{"formula": "CuAu-ordered GaAlAs2", "sg": "P-4m2", "case": "-0.75% biaxial strain in the (100) plane", "xc": "LDA", "volume [Å³ per atom]": 22.3}
{"formula": "Ba2LuVO6", "sg": "Fm-3m", "xc": "PET-OMAD-S (machine-learned potential)", "lowest optical phonon at the zone centre (negative if imaginary) [cm⁻¹]": 51.86}